Computed values

ordered Ba₄As₂Se₀.₅S₀.₅ (F4̄3m, No. 216) was studied in PBEsol+D3(BJ), where its volume equals 41 Å³/atom. BeZn₂STe₂ (P6₃mc, No. 186) was studied in MACE-MPA-0 (machine-learned potential), where its volume equals 24 Å³/atom. Within EAM (force field), CuPt₇Au (Imm2, No. 44) is found to have a volume of 15 Å³/atom. Within GGA-PBEsol, BaAuSn (P6₃/mmc, No. 194) is found to have a volume of 31 Å³/atom.